Computed values

[r2SCAN] orthorhombic PtIr2Al6 (space group #47), under biaxial strain of +1% in the (001) plane: N(E) within ~0.2 eV of EF = 0.381 states/eV per atom
[r2SCAN] trigonal Fe2Rh3In (space group #164): N(E) within ~0.2 eV of EF = 0.741 states/eV per atom, spin polarization P close to the Fermi level = -68.11 %, largest on-site spin moment = 3.334 μB
[r2SCAN] NbMoCN (space group P3m1), -2.4% biaxial strain in the (0001) plane: N(E) within ~0.2 eV of EF = 0.235 states/eV per atom
[WC] TaNbP2 (space group R-3m): N(E) within ~0.2 eV of EF = 0.737 states/eV per atom, mean Fermi velocity ⟨vF⟩ = 6.134 10⁵ m/s